According to ωB97M-V//ωB97X-D3(BJ), the electron-attachment-induced cleavage of vapor-phase WH2F2 into neutral WH2F and the atomic fluorine anion (remark: not checked against measurements; a ground state's spin is unsure) has a reaction threshold energy from thermochemistry at 0 K of 2.50 eV.
According to BEEF-vdW on rescaled rev-vdW-DF2 geometries, substitutional I at the Sc site 2.6 Å below the Al/Sc-terminated Al3Sc(111) surface (structural relaxation displaces iodine from the site) (remark: the same calculation in rev-vdW-DF2 missed its lab check on pure metals; metastable, as a structure with a displaced host atom lies lower) has an energy to replace one scandium atom with iodine, referred to gaseous HI less half a molecule of H2 and to solid scandium of 3.51 eV and a solute segregation energy (zero at the corresponding site 4.9 Å deep, negative where this site is more stable) of -2.00 eV.
At the ωB97M-V//ωB97X-D3(BJ) level, the gas-phase oxidative addition IrCp(CO) + H2O → IrHCp(OH)(CO) (remark: this method missed its lab check on activation energies; strong spin-orbit coupling is left out) shows a H(TS) − H(separated reactants) at 298 K on the singlet (S = 0) surface of -27.0 kJ/mol.
At the transition-state theory on optB88-vdW//r2SCAN+rVV10 level, the reaction HfCl4 → HfCl3* + Cl* at a full inhibitor layer of 2,2,6,6-tetramethyl-3,5-heptanedione (enol) (bound by Hthd → C11H19O2* + ½ H2; 1.9 per nm²) on clean Ru(0001) (at a gas pressure of 10 Pa, in a 1.57 nm² simulation cell) (remark: not checked against measurements; a higher saddle may lie on the way; other bonds change too; the inhibitors move aside, over an unknown barrier; with estimated vibrations) shows a base-10 logarithm of the reverse rate coefficient in s⁻¹ at 250 °C of 5.2 and a log10 of the reactive uptake coefficient at 250 °C of 0.0.
According to CCSD(T)//ωB97X-D3(BJ), the gas-phase ion-pair formation e⁻ + SiMe3(OEt) → SiMe2(OEt)⁺ + CH3⁻ + e⁻ (remark: not checked against measurements) has a reaction threshold energy from thermochemistry at 0 K of 9.85 eV.
At the LAK on r2SCAN geometries level, an In atom (bonded to 5 O and 1 H; to 6 O without the defect; 2.07 Å from the defect) at interstitial H (charge -1; as H on metal; nearest metals Zn at 1.7 Å, Zn at 1.8 Å, In at 2.1 Å, In at 3.1 Å and In at 3.3 Å) in amorphous InGaZnO_x (In/Ga/Zn molar ratio 2/1/1) (remark: such values missed their lab check, which had only other elements; a learned potential made the glass; usually not the lowest form at this charge) shows a QCC C_Q for In-115 of -167 MHz.
According to HSE06 ΔSCF on r2SCAN+rVV10 geometries, an N atom (in C6H18HfN3; bonded to 2 C and Hf) of the adsorbed product of the step Hf(NMe2)4 → Hf(NMe2)3* + NMe2* on clean wurtzite ZnO(10-10) (at a coverage of 0.75/nm²) (remark: not checked against measurements; the product may have lower forms) has a ΔE_B(N 1s) vs. N bonded to 2 C and 1 Hf in Hf(NMe2)4(g) of -0.11 eV.
According to PBEsol ΔSCF on r2SCAN+rVV10 geometries, a C atom (in C5H13O2Si; bonded to 2 H and 2 C) of the adsorbed product of the step O-H* + Si(nPr)(OMe)3 → O-Si(nPr)(OMe)2* + MeOH on hydroxylated α-cristobalite SiO2(101) (single silanols, 4.9 OH/nm²) (at a coverage of 0.61/nm²) (remark: its lab check passed, but had no case like this; the product may have lower forms) has an E_B(C 1s) (adsorbate-free surface E_vac = 0, calibrated to one experimental line) of 290.56 eV.
At the r2SCAN+rVV10 level, GaCl3 on a Si(100)-(2×1) slab whose dimer atoms each carry one Cl (0.85 intact molecules per nm²) (remark: not checked against measurements; counts from the monomer, though the vapour can be largely dimers) shows a ΔE_ads (negative means binding) of -0.41 eV.
At the DD-RSH-CAM level, substitutional arsenic on the gallium site (As_Ga) in IGZO (R3m) (remark: this charge state isn't settled) shows an As–O nearest-neighbour bond length for charge +2 of 1.74 Å, an arsenic displacement from the lattice site in the +2 charge state of 0.00 Å, an As–O nearest-neighbour bond length for charge 0 of 1.98 Å and an arsenic displacement from the lattice site in the 0 charge state of 0.03 Å.
At the RPBE ΔSCF on r2SCAN+rVV10 geometries level, an N atom (in C8H24N4Ta; bonded to 2 C and Ta, and to Ru of the surface; one of 2 alike) of reacted Ta(NMe2)5 (split into C8H24N4Ta (on Al and Ru), C2H5N (on Al and Ru) and H (on Ru)) on bare (110) face of RuAl (at a coverage of 1.00/nm²) (remark: its lab check passed, but had no case like this; other products may be lower) shows a N 1s BE (vs. E_F, one-point calibration to experiment) of 398.54 eV.
According to scalar-relativistic r2SCAN, the isolated neutral Mg–Co diatomic system (lowest-energy state found, separate α and β spatial orbitals) has a total spin squared ⟨S²⟩ at an interatomic distance of 1 Å of 0.76, a total spin squared ⟨S²⟩ at an interatomic distance of 1.1 Å of 0.77, a total spin squared ⟨S²⟩ at an interatomic distance of 1.2 Å of 0.79, a total spin squared ⟨S²⟩ at an interatomic distance of 1.3 Å of 0.78, a total spin squared ⟨S²⟩ at an interatomic distance of 1.4 Å of 1.23 and a total spin squared ⟨S²⟩ at an interatomic distance of 1.5 Å of 1.19.
At the r2SCAN+rVV10 level, one H2O molecule in Si36O75H6 model of amorphous SiO2 with a 1:6 OH-to-Si ratio (at the transition state in the bottleneck of one simulation cell, within a ring of 7 Si and 7 O, centered 2.25 Å from the nearest atom of the unperturbed glass, shortest contact H···O 1.62 Å) (remark: the glass is a bond-switching model; a lower path may be missing) shows a net AIM charge on the molecule of -0.02 e, a longest intramolecular bond length of 0.974 Å, a maximum displacement magnitude among the glass matrix atoms of 1.70 Å and a host strain energy of 0.77 eV.
According to DFT-HSE06, N on O's site in amorphous In-Ga-Zn oxide (In:Ga:Zn = 1:4:1) (at an O site originally bonded to Zn at 1.96 Å, Zn at 1.98 Å, Ga at 2.02 Å, In at 2.17 Å) (remark: a learned potential made the glass; not checked against measurements, and a related check on crystals missed; a single hole may be bound too weakly; one site in one model) has a (0/1-) charge transition level below the CBM of 1.37 eV and an acceptor ionization energy (0/1-) of 1.63 eV.
At the CCSD(T)//ωB97X-D3(BJ) level, the gas-phase dissociative ionization e⁻ + ZrF(NMe2) → Zr(NMe2)⁺ (rearranged) + F + 2 e⁻ (remark: not checked against measurements; a ground state's spin is unsure) shows a reaction threshold energy from thermochemistry at 0 K of 12.42 eV.
At the HSE06 on r2SCAN geometries level, an O atom (bonded to 3 In; to 4 In without the defect; 1.99 Å from the defect) at an O vacancy (charge +2; the missing O was bonded to 4 In; nearest metals In at 2.0 Å, In at 2.4 Å, In at 2.5 Å, In at 2.7 Å and In at 3.2 Å) in non-crystalline In2O3 (remark: such values missed their lab check; a learned potential made the glass; includes a lasting rearrangement of the glass) shows a C_Q (e²qQ/h) of ¹⁷O of 5.12 MHz.
According to HSE06 ΔSCF, a Si atom (bonded to 1 O at 1.63 Å and 3 Si at 2.31 to 2.35 Å; bonded to the added O; 1.1 Å into the Si from the interface) at a Si dangling bond (backed by three Si, a model of the Pb1 centre) with added OH (charge 0; 0.1 Å into the amorphous Si4O5N2 from the interface) in a stack of Si4O5N2 on (001)-oriented Si (remark: atoms' shifts narrowly missed their lab check; one small model of the interface; the frozen core made Si's shifts 12% too large in test molecules) has a Si 2p CLS vs. the same atom with the defect absent of 0.57 eV.
According to ωB97X-D3(BJ), the entrance-channel complex of the gas-phase RhCl3 + Si2H6 → Rh(SiH3)Cl2 + SiH3Cl silylation (S = 0) has a Rh–H bond length (additional bond between the reactants) of 1.76 Å, a Mayer bond order of the extra rhodium–hydrogen bond connecting the two reactant fragments of 0.33, a Rh–Si bond length (additional bond between the reactants) of 2.66 Å, a Mayer bond order of the extra rhodium–silicon bond connecting the two reactant fragments of 0.33 and a Hirshfeld fragment charge (first reactant) of -0.21 e.
According to r2SCAN-D4//PBE0-D3(BJ), the gas-phase reaction AlEt3 → AlEt2 + Et (remark: not checked against measurements) has a bond dissociation energy at 298 K (as an enthalpy) of 290.0 kJ/mol.
At the optB88-vdW//rev-vdW-DF2 level, the dissociation of adsorbed AlCl2I into adsorbed AlClI and Cl on the Al/Rh-terminated RhAl(110) surface (remark: the same calculation in rev-vdW-DF2 missed its lab check; a pose with a barely broken bond is lower; the saddle has no imaginary mode on a rigid slab; the top lies below the separated reactants or products) shows a forward activation barrier from the adsorbed reactant of 0.04 eV.
At the B2GP-PLYP-D3(BJ)//ωB97X-D3(BJ) level, CF3OCF=CF2(g) dissociating to CF3OCFCF(g) and F(g) (parent molecule: perfluoro(methyl vinyl ether)) (remark: not checked against measurements) shows a bond dissociation energy at 0 K of 5.41 eV.
At the B3LYP-D4/C-PCM level, the SiH(SiH3)2-H + Br2 reaction (aqueous Si-H oxidation, cluster model of Si) (oxidation by a one-step mechanism, 1 mol dm⁻³ etchant, 3 explicit water molecules added) (remark: this method missed its lab check; rough, as its top isn't a saddle) shows a ΔG(lower → upper point) at T = 25 °C using the barrier-determining pair from ωB97M-V of 44.6 kJ/mol.
According to DFT-PBEsol, t-phase Hf0.5Zr0.5O2 (P42/nmc) with 6.25% La (cation-site basis) and 1.56% compensating O vacancies (O-site basis) (in-plane lattice fixed to the polar phase's (111) plane at 0% biaxial strain, most stable orientation of this phase, one Hf15Zr15La2O63 special quasirandom structure) (remark: the same calculation in r2SCAN+rVV10 missed its lab check; the tetragonal cell is distorted, and is tetragonal only on average) has an average low-frequency dielectric constant at constant strain of 42.6, a static ε^S_33 in the film frame, fourfold axis at ~55° to the film normal of 40.1, a lowest eigenvalue of the clamped static dielectric tensor of 24.8, an ε_2^S (static, ε_1^S ≤ ε_2^S ≤ ε_3^S, principal values) of 49.7 and a highest principal component of the static clamped-strain permittivity of 53.3.
At the r2SCAN with HSE06 band edges level, interstitial Na in zinc-blende GeSi (F-43m) (with the pure elements as reservoirs) (remark: a lower state may be missing; not checked against measurements) shows a defect formation energy at mid-gap of 1.39 eV and a lowest-formation-energy charge state at midgap of 1 e.
According to r2SCAN on r2SCAN+rVV10 geometries, reacted Si2Cl6 (split into Cl4Si2 (on O) and 2 × Cl (on Mo)) on Mo(110) with one threefold-site O atom per two top-layer Mo atoms (2×1 periodicity) (at a coverage of 0.89/nm²) (remark: other products may be lower) has a Φ_(surface+adsorbate) of 4.73 eV.
At the r2SCAN+rVV10 on rev-vdW-DF2 geometries level, an ordered monolayer of the thiol C12H23F3S (R-SH → RS* + ½ H2, R = 12,12,12-trifluorododecyl) on bare W(110) (4.04 molecules per nm², 2 per cell) (remark: not checked against measurements) shows a monolayer formation energy per molecule from the uncoated substrate and the vapor (negative values favorable) of -3.59 eV and a Φ_bare of 5.02 eV.
At the rev-vdW-DF2 level, an ordered monolayer of the phosphonic acid C4H11O3P (R-PO(OH)2 → RPO3* + H2, R = butyl) on clean Cu(111) (remark: not checked against measurements; a small difference, which magnifies errors; at one density or more, includes a rearrangement of the surface; at one density or more, without spin, though the layer may be magnetic) shows an incremental reaction energy per added molecule (4.55 → 5.21 nm⁻², negative if exothermic) of 2.2 eV.
According to r2SCAN+rVV10, an unsupported 4-cation-layer (100) slab cleaved from ferroelectric o-HfO2 (Pca21) (polar axis [001], no adsorbates) (remark: not checked against measurements) has a polar displacement at the film center normalized to the bulk value (along the bulk polar direction) of 53 %, a size of the in-plane polar shift between the cation and anion sublattices in the middle of the film of 0.163 Å and an abs. OOP polar displacement, cations vs. anions, film center of 0.000 Å.
According to r2SCAN+rVV10, La on Ge's site in α-GeSe (Pnma) has a La–Se nearest-neighbour bond length for charge +1 of 2.99 Å and a lanthanum displacement from the lattice site in the +1 charge state of 0.64 Å.
According to ωB97M-V//ωB97X-D3(BJ), gas-phase cleavage of AuCl(C2H4)⁺ into AuCl and C2H4 with charge retention on C2H4 (remark: not checked against measurements) has a 0 K dissociation energy of 2.59 eV.
At the rev-vdW-DF2 level, layer of N adatoms on the Si-terminated (111) surface of C54-phase TiSi2 (lateral cell area: 1.36 nm²) shows a Φ at 0.7 adsorbates per nm² of 4.67 eV, an average net Bader charge on each adsorbate at 0.7 nm^-2 of -2.08 e, a Φ at 2.2 adsorbates per nm² of 4.65 eV, an average net Bader charge on each adsorbate at 2.2 nm^-2 of -2.09 e, a Φ at 4.4 adsorbates per nm² of 4.62 eV and an average net Bader charge on each adsorbate at 4.4 nm^-2 of -2.09 e.
At the scalar-relativistic PBE0 level, an isolated pair of neutral B and In atoms (lowest electronic state found, relative to the separate atoms) (remark: not checked against measurements) shows a pair potential V(r) at r = 0.125 Å of 11136.6 eV, a pair potential V(r) at r = 0.15 Å of 8112.0 eV, a pair potential V(r) at r = 0.2 Å of 4793.9 eV, a pair potential V(r) at r = 0.25 Å of 3024.5 eV, a pair potential V(r) at r = 0.3 Å of 1987.3 eV and a pair potential V(r) at r = 0.35 Å of 1361.0 eV.